CaYAu2Ga4 (Amm2) was studied in r2SCAN+SOC, where its D(E) averaged from about 0.4 eV below to about 0.4 eV above EF equals 0.253 states/eV per atom.